{"formula": "4H-SiC", "case": "Nb substitutional on Si (Nb_Si), 4H structure, k site of the Si sublattice, defect charge +1", "xc": "HSE06", "remark": "from a small supercell, whose images affect the defect strongly", "on-site IFC of Nb (softest axis) [eV/Å²]": 26.1, "Nb self-force constant in the principal direction of intermediate stiffness [eV/Å²]": 32.2, "on-site spring constant k_max of niobium in the direction of greatest stiffness [eV/Å²]": 32.2}